{"formula": "cotunnite-type CaF2", "case": "neutral N in an interstitial position, 48-atom cell", "xc": "HSE06", "greatest distance moved by any host atom [angstrom]": 0.861}
{"formula": "Sc6MnGa5", "sg": "Immm", "case": "Sc-site Zr (next to 6 Ga, 2 Mn and 6 Sc), 1 in 12", "xc": "HSE06", "mean density of states in a window of roughly ±0.4 eV centred on E_F [states/eV per atom]": 0.275}
{"formula": "TlNbOF4", "sg": "C2", "case": "(100) surface, 9.3 Å film", "xc": "r2SCAN", "surface energy γ [J/m²]": 0.09}
{"formula": "Ba4Sn3TeS12", "sg": "Pm", "xc": "r2SCAN", "remark": "doubtful", "average electron effective mass [m_e]": 0.47}
{"formula": "SrMgZn", "case": "(001)-oriented slab, about 8 Å thick (on the ordered crystal's own axes)", "xc": "PBEsol", "a-axis lattice constant [angstrom]": 4.526, "mean nearest-neighbor separation [angstrom]": 3.019, "separation of the outermost nuclei along the surface normal [angstrom]": 5.472}
{"formula": "IrCoNiAl3", "sg": "Amm2", "case": "(010) face, 6.2 Å film", "xc": "HSE06", "mean density of states in a window of roughly ±0.2 eV centred on E_F [states/eV per atom]": 0.227, "spin polarization near the Fermi level [%]": 6.14, "largest local spin magnetic moment μ_spin [μB]": 1.738}
{"formula": "GaAlSSe2", "sg": "Cc", "xc": "PET-OMAD-S (machine-learned potential)", "lowest optical phonon frequency at Γ (imaginary shown as negative) [1/cm]": 58.68}
{"formula": "Zn5Se3Te2", "sg": "R3m", "xc": "PBEsol", "formation energy per atom [eV/atom]": -0.54}